Simulation summary

| formula | symmetry | system | theory | remark | result |
|---|---|---|---|---|---|
| monoclinic (P21/c) HfO2 with Se on 6.25% of the anion sites | - | fully relaxed Hf32O60Se4 supercell | r²SCAN | not checked against measurements | E − E_Pca2_1 -70.2 meV per formula unit |
| gaseous LaMe⁻ | - | doublet, anion of: methyllanthanum | ωB97X-D3(BJ) | - | Hirshfeld atomic charge of La -0.55 e; Hirshfeld partial charge on the methyl (Me) ligand -0.45 e; Hirshfeld spin on La 0.97; Hirshfeld-partitioned spin population of the methyl fragment 0.03 |
| amorphous phase of In-Ga-Zn-O with 4:2:3 cation stoichiometry | - | Ga atom (with a share of the trapped electrons; neighbours O at 1.89, 1.91 and 1.91 Å; nearest metal Zn at 2.71 Å; 1.69 Å from the defect) at an O vacancy (charge 0; the missing O was bonded to 1 In, 1 Ga and 2 Zn; nearest metals Ga at 1.7 Å, Zn at 1.9 Å, Zn at 2.0 Å, In at 2.9 Å and Ga at 3.2 Å) | r²SCAN | such values missed their lab check; a learned potential made the glass | ⁷¹Ga quadrupole coupling constant (C_Q) -12.0 MHz; asymmetry parameter η of the electric field gradient tensor 0.82 |
| the bcc Mo(110) / D019 Al3Y(0001) junction | - | listed from the bottom up, matched at 20:4 surface cells, strained by up to 2.4%, each crystal's close-packed rows turned from the last one's by 24° | RPBE | the same calculation in r2SCAN missed its lab check; an idealized interface | work of adhesion between the lower Mo and the upper Al3Y 2.80 J m⁻² |
| Sr4Ti3O10 (Ruddlesden-Popper) | - | (001) film at +2% biaxial strain, space group Aea2 | GGA-PBEsol | not checked against measurements | strain energy with respect to the stress-free structure 120.2 meV per formula unit; ½(σ11 + σ22) in the film plane (positive when tensile) 4.0 GPa |
| the gas-phase silylation WH2Cp2 + SiH4 → WH2(SiH3)Cp + CpH | - | - | transition-state theory with Eckart tunneling on ωB97M-V//ωB97X-D3(BJ) | not checked against measurements; in ωB97M-V at 300 °C it's limited by the products' separation, so only an upper bound; a ground state's spin is unsure; needs a change of spin, so may be far slower; strong spin-orbit coupling is left out | log10 of the per-collision reaction probability for the singlet pathway at 100 °C in the high-pressure limit -37.7; log10 of the per-collision reaction probability for the singlet pathway at 200 °C in the high-pressure limit -28.8; log10 of the per-collision reaction probability for the singlet pathway at 300 °C in the high-pressure limit -23.1; log10 of the per-collision reaction probability for the singlet pathway at 400 °C in the high-pressure limit -19.1 |
| gaseous SeF6 | - | name: selenium hexafluoride | ωB97M-V//ωB97X-D3(BJ) | not checked against measurements | IE_ad (cation made up of loosely associated fragments) 14.28 eV |
| the gas-phase reaction Ru(dmap)3 + H2O → Ru(OH)(dmap)2 + Hdmap | - | dmap: 1-dimethylamino-2-propoxo | transition-state theory on r²SCAN-D4//PBE0-D3(BJ) | not checked against measurements; the saddle lies below the separated products; the reactants first form a complex; the barrier from the reactants' complex may be much higher | log10(k_obs/s⁻¹) under pseudo-first-order conditions, 100 Pa co-reactant, 200 °C 5.2; log10(k_obs/s⁻¹) under pseudo-first-order conditions, 100 Pa co-reactant, 300 °C 4.7; log10(k_obs/s⁻¹) under pseudo-first-order conditions, 100 Pa co-reactant, 400 °C 4.3 |
| SiH4 on hydroxylated α-Al2O3(0001) with 15.3 bridging OH per nm² | - | molecularly adsorbed at 0.73 per nm² | RPA+rSE@PBEsol//r²SCAN+rVV10 | not checked against measurements | E_slab+ads − E_slab − E_ads,free -0.29 eV |
| zinc blende GaN with Ca on 4.17% of the cation sites and Nb on 2.08% of the cation sites | - | stress-free, one quasi-random Ga45Ca2NbN48 cell | r²SCAN+rVV10 | the same calculation in HSE06 missed its lab check | computed bandgap energy (counting any defect levels) 1.60 eV |
| gaseous SeCl(SH) | - | name: chloro(sulfanyl)selenium | ωB97M-V//ωB97X-D3(BJ) | - | proportion of Se 4p character in the extra electron's orbital in the optimised anion structure 63 %; proportion of S 3p character in the extra electron's orbital in the optimised anion structure 20 %; proportion of Cl 3p character in the extra electron's orbital in the optimised anion structure 14 %; root-mean-square radius of the excess electron's orbital at the optimized anion geometry 2.0 Å |
| Cu at the Σ3 (112)[1-10] symmetric tilt grain boundary (coherent twin) in bcc Mo | - | 1.37 solute atoms per nm² | RPBE | the same calculation in r2SCAN missed its lab check | impurity segregation energy at its preferred segregation site, relative to its preferred site in bulk molybdenum (negative if bound) -0.28 eV |
| amorphous Si3N4 with F and NH surface densities of 4.3 and 4.3 nm⁻², respectively | - | reaction F* + aniline → NHPh* + HF, supercell area 1.16 nm², p_gas = 10 Pa | transition-state theory on HSE06-D3(BJ)//r²SCAN+rVV10 | r2SCAN+rVV10 missed its lab check on sticking probabilities; its edge-sharing tetrahedra may be unusually reactive; one patch of a glass that a learned potential made; the slab has a lower form; with estimated vibrations | log10[k(250 °C)/s⁻¹] for the adsorbed precursor state reacting -2.8 |
| surface dissociation step TiH(NH2)Cl* + * → TiH(NH2)* + Cl* on N/Ti-terminated TiN(100) | - | - | harmonic transition-state theory on r²SCAN+rVV10//rev-vdW-DF2 | the same calculation in rev-vdW-DF2 missed its lab check on barriers | log₁₀ of the forward rate constant kf (s⁻¹) at 200 °C -0.2; log₁₀ of the forward rate constant kf (s⁻¹) at 300 °C 2.0; log₁₀ of the forward rate constant kf (s⁻¹) at 400 °C 3.6; log10 kb (s⁻¹ per site, unit coverages) at 300 °C 10.6 |
| gaseous WO3 | - | name: tungsten trioxide | ωB97X-D3(BJ) | - | harm. freq. (mode 1/6, ascending) 266 cm-1; harm. freq. (mode 2/6, ascending) 345 cm-1; harm. freq. (mode 3/6, ascending) 347 cm-1; harm. freq. (mode 4/6, ascending) 985 cm-1; harm. freq. (mode 5/6, ascending) 985 cm-1; harm. freq. (mode 6/6, ascending) 1070 cm-1 |
| surface reaction CH3CH2CH3(a) → CH3CH2CH2(a) + H(a) on the N termination of ε-TaN(10-11) | - | - | r²SCAN+rVV10//rev-vdW-DF2 | not checked against measurements | ΔE_rxn (species adsorbed separately) -1.07 eV |
| rhombohedral K4Au7Ge2 | R-3m | crystal structure from r2SCAN | HSE | - | ballistic conductance per unit area across the (0001) plane 0.217 ×10¹⁵ S/m²; ballistic conductance per unit area across the (10-10) plane 0.138 ×10¹⁵ S/m²; ballistic conductance per unit area across the (11-20) plane 0.137 ×10¹⁵ S/m²; ballistic conductance per unit area across the (10-11) plane 0.142 ×10¹⁵ S/m² |
| amorphous SiO2 with 4.1×10¹⁴ OH/cm² | - | reaction [C2H3O2]* + Ru(acac)2(CO)2 → [C2H3O2]Ru(acac)2(CO)* + CO (Ru(acac)2(CO)2 = bis(acetylacetonato)dicarbonylruthenium) at a full inhibitor layer of acetic acid (bound by AcOH + OH* → C2H3O2* + H2O; 3.4 per nm²), 1.45 nm² supercell | optB88-vdW//r²SCAN+rVV10 | not checked against measurements; one patch of a glass that a learned potential made; the slab has a lower form | ΔE, separated reactants → adsorbed products 0.17 eV |
| zinc-blende AlP | - | Co_Al, defect charge -1, spin moment 3 μB, concentration 1·10²⁰ cm⁻³, RTA solution at T = 300 K, neglecting scattering by free electrons and holes | HSE06 (partly with r²SCAN force constants) + T-matrix and Boltzmann transport | the same calculation in r2SCAN missed its lab check on dopants that give free carriers; the defect's scattering is probably a little low; leaves out scattering by the defect's spin or reorientation | upper cutoff frequency for 50% of the cumulative phonon thermal conductivity 2.5 THz; Λph at 50% cumulative κph 230 nm |
| wurtzite ZnO | P63mc | H_i–Cu_Zn pair, charge 0, Cs symmetry, atom: the defect's H, with 1 O and 1 Cu as neighbours | r²SCAN | - | O-H-Cu angle 157 deg; H···O distance to the nearest acceptor that the O–H bond points toward 2.45 Å; O···O distance to the nearest acceptor that the O–H bond points toward 3.28 Å; O–H···O bond angle for the closest acceptor that O–H points towards 141 deg |
| amorphous phase of In-Ga-Zn-O with 1:3:2 cation stoichiometry | - | H atom (of a hydroxyl; nearest O at 0.972 and 2.07 Å; its O has Zn at 2.02 Å (which has 4 O), Ga at 2.14 Å (6 O), In at 2.28 Å (5 O)) at interstitial H (charge +1; as a hydroxyl; nearest metals Zn at 2.4 Å, Zn at 2.5 Å, Ga at 2.6 Å, Zn at 2.7 Å and In at 2.7 Å) | LAK on r²SCAN geometries | such values missed their lab check, which had only other elements; a learned potential made the glass | C_Q(²H) 0.276 MHz; asymmetry parameter η of the electric field gradient tensor 0.06 |
| Cu3P | P-3m1 | r2SCAN structure | GGA-PBEsol | the lattice has imaginary phonons at 295 K in one or more functionals | ⟨vF⟩ 7.15 ×10⁵ m/s |
| cubic AlSb | F-43m | O_Sb, optimal growth conditions for doping, O at -5.61 eV and Sb at -0.48 eV on a chemical-potential scale where the pure elements are 0 | r²SCAN+rVV10 with HSE06 band edges | an unsure finite-size correction; not checked against measurements | E_form at the VBM (q = -3) 8.47 eV |
| gas-phase reaction BBr3 + H2O → BBr2(OH) + HBr | - | - | CCSD(T)//PBE0-D3(BJ) | - | reaction enthalpy change, ΔH_rxn (298 K) -65.0 kJ/mol |